DFT results

Task: estimate the DFT-HSE06 result for BaSrPbF6 in Imm2 (-1% [100] uniaxial strain).
Answer: calculated band gap 6.37 eV

Q: What does WC give for Li3AcSb2 in P-3m1 (on the lattice of Li3AcBi2)?
A: The calculated smallest direct gap is 0.746 eV.

Task: estimate the DFT-PBEsol result for tetragonal SrSnO3 in I4/mcm (-1.2% [110] uniaxial strain).
Answer: median energy of the optical transitions 8.368 eV, energy relative to the unstrained cell 1.416 meV/atom and uniaxial stress, positive in tension -2.667 GPa

Task: estimate the DFT-PBEsol result for BaMgAu2Zn in C2.
Answer: volume 23.1 Å³ per atom